Task: estimate the hybrid DFT (HSE06) result for AgZn2InSe4 (space group Pmn2_1, no. 31).
Answer: calculated band-gap energy 1.60 eV

Q: What does hybrid DFT (HSE06) give for BaPdO2 (space group R-3, no. 148)?
A: The calculated band-gap energy is 3.04 eV.